Simulation summary

We ran TASK on r2SCAN geometries on bulk InAs (F-43m) in which 3.12% of the indium sites are occupied by silicon (impurity density 5.6×10²⁰ cm⁻³) (periodically repeated neutral impurity, at the pure host's r2SCAN+rVV10 lattice constants, SOC not included) (remark: the same calculation in HSE06 missed its lab check; the Fermi level is uncertain; the sampled k-points may miss some valleys) and found that its Fermi energy referenced to the VBM is 1.832 eV and its energy upshift ΔE of the fundamental absorption edge is 1.303 eV.
We ran LAK on r2SCAN geometries on Ia-3 In₂O₃ containing 1.9×10²¹ F atoms/cm³ in place of 4.17% of the O atoms (periodic charge-neutral doping, pristine r2SCAN lattice constants, SOC not included) (remark: the same calculation in HSE06 missed its lab check) and found that its Fermi energy referenced to the VBM is 3.487 eV, its energy upshift ΔE of the fundamental absorption edge is 1.597 eV, its electron optical mass is 0.464 m_0 and its intraband plasma frequency is 2.38 eV.
When the P-4m2 phase of Si₃Ge with arsenic substituted for 0.694% of its silicon atoms (2.5×10²⁰ dopants per cm³) (ordered alloy, periodic array of neutral dopants, site beside 2 Si and 2 Ge, at the undoped r2SCAN lattice, site symmetry mm2, no spin-orbit coupling) is calculated with LAK on r2SCAN geometries (remark: the same calculation in HSE06 missed its lab check; another form is close in energy, and other methods may prefer it; the sampled k-points may miss some valleys), the Fermi energy referenced to the VBM is 1.144 eV, the electron optical mass is 0.453 m_0 and the intraband plasma frequency is 0.874 eV.
When GaN (space group P6_3mc) doped with 9.2×10²⁰ cm⁻³ of S replacing 2.08% of the N atoms (periodic charge-neutral doping, pristine r2SCAN lattice constants, SOC not included) is calculated with TASK on r2SCAN geometries (remark: the same calculation in HSE06 missed its lab check), the Fermi energy referenced to the VBM is 4.129 eV, the energy upshift ΔE of the fundamental absorption edge is 1.308 eV, the electron optical mass is 0.410 m_0 and the intraband plasma frequency is 1.76 eV.
We ran r2SCAN on 3C-SiC (F-43m) with Sb on 6.25% of the C sites (3.0×10²¹ cm⁻³) (periodic array of neutral dopants, at the undoped r2SCAN lattice, no spin-orbit coupling) (remark: the same calculation in HSE06 missed its lab check; the Fermi level is uncertain) and found that its Fermi energy referenced to the VBM is 1.549 eV.
We ran LAK on r2SCAN geometries on bulk InP (F-43m) in which 3.12% of the phosphorus sites are occupied by sulfur (impurity density 6.1×10²⁰ cm⁻³) (periodically repeated neutral impurity, at the pure host's r2SCAN+rVV10 lattice constants, SOC not included) (remark: the same calculation in HSE06 missed its lab check; the Fermi level is uncertain; the sampled k-points may miss some valleys) and found that its Fermi energy referenced to the VBM is 2.405 eV and its energy upshift ΔE of the fundamental absorption edge is 0.878 eV.
We ran LAK on r2SCAN geometries on InGaZnO4 (R3m) with Al on 6.25% of the Zn sites (7.7×10²⁰ cm⁻³) (crystal with Ga and Zn in separate layers, periodic array of neutral dopants, at the undoped r2SCAN lattice, no spin-orbit coupling) (remark: the same calculation in HSE06 missed its lab check) and found that its Fermi energy referenced to the VBM is 2.982 eV, its energy upshift ΔE of the fundamental absorption edge is 1.012 eV, its electron optical mass is 0.396 m_0 and its intraband plasma frequency is 1.63 eV.
When Si3Ge (P-4m2) with Bi on 2.08% of the Ge sites (2.5×10²⁰ cm⁻³) (ordered alloy, periodic array of neutral dopants, at the undoped r2SCAN lattice, no spin-orbit coupling) is calculated with LAK on r2SCAN geometries (remark: the same calculation in HSE06 missed its lab check; the sampled k-points may miss some valleys), the Fermi energy referenced to the VBM is 1.065 eV, the electron optical mass is 0.447 m_0 and the intraband plasma frequency is 0.880 eV.
When Nb-doped In₂O₃ (Ia-3, 9.5×10²⁰ cm⁻³, 3.12% of In sites substituted) (periodically repeated neutral dopants, site with 6 O neighbors and point symmetry 2, r2SCAN lattice constants of the pristine host, no SOC) is calculated with r2SCAN (remark: the same calculation in HSE06 missed its lab check; another form is close in energy, and other methods may prefer it), the Fermi energy referenced to the VBM is 3.269 eV and the energy upshift ΔE of the fundamental absorption edge is 1.647 eV.
We ran HSE06 on r2SCAN geometries on the P63mc phase of ZnO incorporating 1.2×10²¹ In atoms per cm³ in place of 2.78% of its Zn atoms (periodic charge-neutral doping, pristine r2SCAN lattice constants, SOC not included) (remark: this method missed its lab check) and found that its Fermi energy referenced to the VBM is 3.445 eV, its energy upshift ΔE of the fundamental absorption edge is 1.076 eV, its electron optical mass is 0.443 m_0 and its intraband plasma frequency is 1.91 eV.
When ZnO (space group P6_3mc) doped with 8.8×10²⁰ cm⁻³ of Si replacing 2.08% of the Zn atoms (periodic charge-neutral doping, pristine r2SCAN lattice constants, SOC not included) is calculated with HSE06 on r2SCAN geometries (remark: this method missed its lab check), the Fermi energy referenced to the VBM is 3.784 eV, the energy upshift ΔE of the fundamental absorption edge is 1.459 eV, the electron optical mass is 0.484 m_0 and the intraband plasma frequency is 2.24 eV.
When Sn-doped β-Ga₂O₃ (C2/m, 2.5% of Ga sites substituted, 9.5×10²⁰ cm⁻³) (dopants: neutral and periodic, site neighbors: 6 O, lattice: undoped r2SCAN, SOC: off) is calculated with LAK on r2SCAN geometries (remark: the same calculation in HSE06 missed its lab check), the Fermi energy referenced to the VBM is 4.212 eV, the energy upshift ΔE of the fundamental absorption edge is 0.970 eV, the electron optical mass is 0.428 m_0 and the intraband plasma frequency is 1.75 eV.
When tetragonal SnO₂ (P42/mnm) with 6.25% of the Sn atoms replaced by Ta (1.7×10²¹ cm⁻³) (periodic charge-neutral doping, pristine r2SCAN lattice constants, SOC not included) is calculated with LAK on r2SCAN geometries (remark: the same calculation in HSE06 missed its lab check; the band is ill-defined, so it's taken as rigid; the Fermi level is uncertain; dopant states pin the Fermi level, so the carrier count is an estimate), the Fermi energy referenced to the VBM is 3.706 eV and the energy upshift ΔE of the fundamental absorption edge is 1.725 eV.
We ran TASK on r2SCAN geometries on Si3Ge (P-4m2) with As on 6.25% of the Ge sites (7.5×10²⁰ cm⁻³) (ordered alloy, periodic array of neutral dopants, at the undoped r2SCAN lattice, no spin-orbit coupling) (remark: the same calculation in HSE06 missed its lab check; the sampled k-points may miss some valleys) and found that its Fermi energy referenced to the VBM is 1.193 eV, its electron optical mass is 0.437 m_0 and its intraband plasma frequency is 1.54 eV.
We ran TASK on r2SCAN geometries on the P-4m2 phase of Si₃Ge with bismuth substituted for 2.08% of its silicon atoms (7.5×10²⁰ dopants per cm³) (ordered alloy, periodic array of neutral dopants, site beside 2 Si and 2 Ge, at the undoped r2SCAN lattice, site symmetry mm2, no spin-orbit coupling) (remark: the same calculation in HSE06 missed its lab check; another form is close in energy, and other methods may prefer it; the sampled k-points may miss some valleys) and found that its Fermi energy referenced to the VBM is 1.121 eV, its electron optical mass is 0.442 m_0 and its intraband plasma frequency is 1.53 eV.
When InAs (F-43m) with Te on 3.7% of the As sites (6.6×10²⁰ cm⁻³) (periodic array of neutral dopants, at the undoped r2SCAN+rVV10 lattice, no spin-orbit coupling) is calculated with HSE06 on r2SCAN geometries (remark: this method missed its lab check; the sampled k-points may miss some valleys), the Fermi energy referenced to the VBM is 1.785 eV, the energy upshift ΔE of the fundamental absorption edge is 1.513 eV, the electron optical mass is 0.233 m_0 and the intraband plasma frequency is 1.98 eV.
When R3m-phase InGaZnO₄ doped on the Ga site at Nb/(Nb + Ga) = 11.1 at.% (1.4×10²¹ Nb atoms/cm³) (gallium and zinc occupying different crystal layers, neutral dopant superlattice, r2SCAN cell parameters of the undoped host, site symmetry m (Cs), SOC excluded) is calculated with r2SCAN (remark: the same calculation in HSE06 missed its lab check; another form is close in energy, and other methods may prefer it), the Fermi energy referenced to the VBM is 3.126 eV, the energy upshift ΔE of the fundamental absorption edge is 1.384 eV, the electron optical mass is 0.491 m_0 and the intraband plasma frequency is 1.96 eV.
When Si3Ge (P-4m2) with Sb on 12.5% of the Ge sites (1.5×10²¹ cm⁻³) (ordered alloy, periodic array of neutral dopants, at the undoped r2SCAN lattice, no spin-orbit coupling) is calculated with TASK on r2SCAN geometries (remark: the same calculation in HSE06 missed its lab check; the sampled k-points may miss some valleys), the Fermi energy referenced to the VBM is 1.284 eV, the electron optical mass is 0.446 m_0 and the intraband plasma frequency is 2.16 eV.
When Sn-doped In₂O₃ (Ia-3, 9.5×10²⁰ cm⁻³, 3.12% of In sites substituted) (periodically repeated neutral dopants, site with 6 O neighbors and point symmetry -3, r2SCAN lattice constants of the pristine host, no SOC) is calculated with r2SCAN (remark: the same calculation in HSE06 missed its lab check; another form is close in energy, and other methods may prefer it), the Fermi energy referenced to the VBM is 2.796 eV, the energy upshift ΔE of the fundamental absorption edge is 1.163 eV, the electron optical mass is 0.391 m_0 and the intraband plasma frequency is 1.84 eV.
When H-doped In₂O₃ (Ia-3, 9.5×10²⁰ cm⁻³, 2.08% of O sites substituted) (periodic charge-neutral doping, pristine r2SCAN lattice constants, SOC not included) is calculated with TASK on r2SCAN geometries (remark: the same calculation in HSE06 missed its lab check), the Fermi energy referenced to the VBM is 3.784 eV, the energy upshift ΔE of the fundamental absorption edge is 1.130 eV, the electron optical mass is 0.445 m_0 and the intraband plasma frequency is 1.72 eV.
When the P63mc phase of ZnO incorporating 2.6×10²¹ In atoms per cm³ in place of 6.25% of its Zn atoms (periodic charge-neutral doping, pristine r2SCAN lattice constants, SOC not included) is calculated with HSE06 on r2SCAN geometries (remark: this method missed its lab check; the Fermi level is uncertain), the Fermi energy referenced to the VBM is 3.757 eV and the energy upshift ΔE of the fundamental absorption edge is 1.482 eV.